Calculated properties

Formula  Space group  Method  Superconducting critical temperature Tc at μ* = 0.10 [K]  Superconducting critical temperature Tc at μ* = 0.16 [K]
intermetallic HfRh3Zn2  P-3m1  DFT-r2SCAN  0.00  0.00
intermetallic MgCuAl2  Cmcm  DFT-r2SCAN  0.00  0.00
intermetallic LaSn2  Cmmm  DFT-r2SCAN  1.4  0.47
intermetallic PtCu3  Pm-3m  DFT-r2SCAN  0.00  0.00
Zr3GeN  Cmcm  DFT-r2SCAN  0.59  0.00
Y2Mg2Ru  I4/mmm  DFT-r2SCAN  0.00  0.00
nickel germanide (Ni2Ge)  Pnma  DFT-r2SCAN  0.14  0.00
PtSbSe  P213  PBEsol with spin–orbit coupling  1.3  0.36